Calculated properties

[r2SCAN+rVV10] SeTa in P1: mass per unit volume = 10.53 g cm⁻³, energy above the convex hull of competing phases = 24 meV per atom, crystal binding energy relative to isolated atoms = 6.25 eV atom⁻¹, DOS(E_F) = 0.36 per eV per atom
[r²SCAN] BaCu₂W in P3̄m1: mass per unit volume = 7.81 g cm⁻³, energy above the convex hull of competing phases = 63 meV per atom, crystal binding energy relative to isolated atoms = 4.41 eV atom⁻¹, DOS(E_F) = 0.49 per eV per atom
[r²SCAN] Be₂Li₂O₄Zn in Cm: mass per unit volume = 2.84 g cm⁻³, crystal binding energy relative to isolated atoms = 4.84 eV atom⁻¹
[r²SCAN] C₂Ni₂Y in Cm: mass per unit volume = 6.46 g cm⁻³, energy above the convex hull of competing phases = 70 meV per atom, crystal binding energy relative to isolated atoms = 6.02 eV atom⁻¹, DOS(E_F) = 0.39 per eV per atom
[r²SCAN] B₄MgN₄O in P3m1: mass per unit volume = 3.55 g cm⁻³, energy above the convex hull of competing phases = 263 meV per atom, crystal binding energy relative to isolated atoms = 6.28 eV atom⁻¹
[r2SCAN+rVV10] Ga2(CN2)3 in R-3c: mass per unit volume = 3.49 g cm⁻³, crystal binding energy relative to isolated atoms = 5.38 eV atom⁻¹
[r²SCAN] CoMn₃ in Cmcm: mass per unit volume = 7.21 g cm⁻³, energy above the convex hull of competing phases = 64 meV per atom, crystal binding energy relative to isolated atoms = 3.71 eV atom⁻¹, DOS(E_F) = 0.46 per eV per atom
[r2SCAN+rVV10] Ru3Te5 in C2/c: mass per unit volume = 8.96 g cm⁻³, energy above the convex hull of competing phases = 135 meV per atom, crystal binding energy relative to isolated atoms = 4.33 eV atom⁻¹
[r²SCAN] As₂Fe₂Pd in I4/mmm: mass per unit volume = 8.11 g cm⁻³, energy above the convex hull of competing phases = 334 meV per atom, crystal binding energy relative to isolated atoms = 3.71 eV atom⁻¹, DOS(E_F) = 0.30 per eV per atom
[r²SCAN] B₂Be₅CSi in I4̄m2: mass per unit volume = 2.47 g cm⁻³, energy above the convex hull of competing phases = 57 meV per atom, crystal binding energy relative to isolated atoms = 4.93 eV atom⁻¹
[PBEsol] C₃CoSc₂Ti in P4/mmm: mass per unit volume = 4.75 g cm⁻³, energy above the convex hull of competing phases = 192 meV per atom, DOS(E_F) = 0.48 per eV per atom
[r2SCAN+U] Co₃F₁₂Mn in P1̄: mass per unit volume = 4.00 g cm⁻³, energy above the convex hull of competing phases = 2 meV per atom
[r²SCAN] Be₅Ni₅Rh₆ in P4/mmm: mass per unit volume = 9.18 g cm⁻³, energy above the convex hull of competing phases = 43 meV per atom, crystal binding energy relative to isolated atoms = 5.03 eV atom⁻¹, DOS(E_F) = 0.77 per eV per atom
[r²SCAN] GeSnZr in Cmcm: mass per unit volume = 6.95 g cm⁻³, energy above the convex hull of competing phases = 91 meV per atom
[r2SCAN+U+rVV10] O₇TiW₂ in P1̄: mass per unit volume = 7.80 g cm⁻³
[r2SCAN+U] NaMn2O3 in P-31m: mass per unit volume = 4.30 g cm⁻³, energy above the convex hull of competing phases = 113 meV per atom
[r²SCAN] Co₃PtRh₄ in P4/mmm: mass per unit volume = 12.36 g cm⁻³, energy above the convex hull of competing phases = 52 meV per atom, crystal binding energy relative to isolated atoms = 5.21 eV atom⁻¹, DOS(E_F) = 1.11 per eV per atom
[r²SCAN] Na₂O₆RuTa in P2₁/c: mass per unit volume = 6.29 g cm⁻³, energy above the convex hull of competing phases = 20 meV per atom, crystal binding energy relative to isolated atoms = 5.48 eV atom⁻¹
[r²SCAN] Fe6AlSn in P-6m2: mass per unit volume = 7.58 g cm⁻³, energy above the convex hull of competing phases = 90 meV per atom, crystal binding energy relative to isolated atoms = 4.37 eV atom⁻¹, DOS(E_F) = 0.44 per eV per atom
[r2SCAN+U+rVV10] AsFeO₆Y in P1̄: mass per unit volume = 5.06 g cm⁻³, energy above the convex hull of competing phases = 134 meV per atom
[r2SCAN+rVV10] BiO₄Pt in P1̄: mass per unit volume = 10.05 g cm⁻³, energy above the convex hull of competing phases = 83 meV per atom, crystal binding energy relative to isolated atoms = 4.26 eV atom⁻¹, DOS(E_F) = 0.17 per eV per atom
[r²SCAN] hcp Zr, non-spin-polarized: mass per unit volume = 6.45 g cm⁻³, crystal binding energy relative to isolated atoms = 5.68 eV atom⁻¹, DOS(E_F) = 0.764 per eV per atom; vs observed: Zr (P63/mmc): density 6.5 g/cm³ (343 K), cohesive energy 6.316 eV per atom (sublimation energy)
[r2SCAN+rVV10] LiMg₃NaS₄ in P3m1: mass per unit volume = 2.06 g cm⁻³, energy above the convex hull of competing phases = 35 meV per atom, crystal binding energy relative to isolated atoms = 3.85 eV atom⁻¹
[r²SCAN] HgNaTi in P1̄: mass per unit volume = 6.63 g cm⁻³, energy above the convex hull of competing phases = 65 meV per atom, crystal binding energy relative to isolated atoms = 2.20 eV atom⁻¹, DOS(E_F) = 0.58 per eV per atom